Computed values

substitutional B at the SiO$_{2}$/Si(001) interface, Si site, rough interface model, sheet concentration of 1.69×10¹⁴ atoms/cm² by HSE06 (remark: a nearly equal site gives another shift; includes band bending; an idealized interface; this method failed its lab check) → potential step from the dopant (rise of SiO2's bands against Si's) 0.78 eV
substitutional P at the SiO$_{2}$/Si(001) interface, Si site, rough interface model, sheet concentration of 1.69×10¹⁴ atoms/cm² by HSE06 (remark: another sort of site lies lower; a nearly equal site gives another shift; includes band bending; an idealized interface; this method failed its lab check) → potential step from the dopant (rise of SiO2's bands against Si's) -0.63 eV
Bi in place of Ge or Si at the interface of SiO2 on Si0.75Ge0.25(001), 1.66×10¹⁴ per cm² by HSE06 (remark: includes band bending; an idealized interface; this method failed its lab check) → potential step from the dopant (rise of SiO2's bands against Si0.75Ge0.25's) -0.31 eV
La in place of Si at the interface of SiO2 on Si(001), rough model, 1.69×10¹⁴ per cm² by r2SCAN (remark: a lone dopant may differ; an idealized interface; this method failed its lab check) → potential step from the dopant (rise of SiO2's bands against Si's) -1.06 eV
Na interstitial at the abrupt Si(001)/SiO$_{2}$ interface, sheet concentration of 1.69×10¹⁴ atoms/cm² by r2SCAN (remark: includes band bending; a lone dopant may differ; an idealized interface; this method failed its lab check) → potential step from the dopant (rise of SiO2's bands against Si's) -2.24 eV
substitutional Ga at the SiO$_{2}$/Si(001) interface, Si site, graded interface model, sheet concentration of 1.69×10¹⁴ atoms/cm² by HSE06 (remark: includes band bending; an idealized interface; this method failed its lab check) → potential step from the dopant (rise of SiO2's bands against Si's) 0.41 eV
Sb incorporated on Ge or Si sites at the SiO$_{2}$/Si$_{0.75}$Ge$_{0.25}$(001) heterojunction interface, sheet concentration of 0.83×10¹⁴ atoms/cm² by r2SCAN (remark: includes band bending; an idealized interface; this method failed its lab check) → potential step from the dopant (rise of SiO2's bands against Si0.75Ge0.25's) -0.48 eV